DFT results

Boltzmann transport at a constant relaxation time (r²SCAN's bands fitted to HSE06's, with spin-orbit coupling) run on Bi1 S4 Tl1 (Ibca, #73), temperature: 900, bands: hse06 finished: Seebeck coefficient without doping at 900 K = 69 μV/K
Boltzmann transport at a constant relaxation time (r²SCAN's bands fitted to HSE06's, with spin-orbit coupling) run on ordered SnTe0.25Se1.75 (R3m, #160), temperature: 900, bands: hse06 finished: Seebeck coefficient without doping at 900 K = -213 μV/K
Boltzmann transport at a constant relaxation time (r²SCAN's bands fitted to HSE06's, with spin-orbit coupling) run on Na6LaSb3 (R-3m), temperature: 900, bands: hse06 finished: Seebeck coefficient without doping at 900 K = -106 μV/K
Boltzmann transport at a constant relaxation time (r²SCAN's bands fitted to HSE06's, with spin-orbit coupling) run on Ge1 Sb1 Sc1 Te4 (Pnma, #62), temperature: 900, bands: hse06 finished: Seebeck coefficient without doping at 900 K = -69 μV/K
a constant relaxation time in r²SCAN with spin-orbit coupling run on Al2 Ba3 Sb4 (Pnma, #62), temperature: 900 finished: Seebeck coefficient without doping at 900 K = 225 μV/K
Boltzmann transport at a constant relaxation time (r²SCAN's bands fitted to HSE06's, with spin-orbit coupling) run on Bi2 Sn2 Sr7 (R-3m, #166), temperature: 900, bands: hse06 finished: Seebeck coefficient without doping at 900 K = -400 μV/K
Boltzmann transport at a constant relaxation time (r²SCAN's bands fitted to HSE06's, with spin-orbit coupling) run on Ag2 O3 Pd1 (R32, #155), temperature: 900, bands: hse06 finished: Seebeck coefficient without doping at 900 K = -358 μV/K
Boltzmann transport at a constant relaxation time (r²SCAN's bands fitted to HSE06's, without spin-orbit coupling) run on La3Au3Bi2Sb2 (I213), temperature: 900, bands: hse06 finished: Seebeck coefficient without doping at 900 K = -348 μV/K
a constant relaxation time in r²SCAN+U with spin-orbit coupling run on Ni2 O7 Tl2 (Fd-3m, #227), temperature: 900 finished: Seebeck coefficient without doping at 900 K = -54 μV/K